Calculated properties

When a La atom occupying a Si lattice site in β-SiC (defect charge -1, concentration 1e20 cm⁻³, carrier-phonon scattering not included) is calculated with PBEsol (partly with r2SCAN force constants) + T-matrix and Boltzmann transport (remark: the same calculation in r2SCAN missed its lab check on dopants that give free carriers; the defect's scattering is probably a little low; may not be converged in the phonon mesh; from a small supercell, whose images affect the defect strongly), the lattice thermal conductivity at 300 K with defect scattering from force-constant changes only is 203 W/m-K.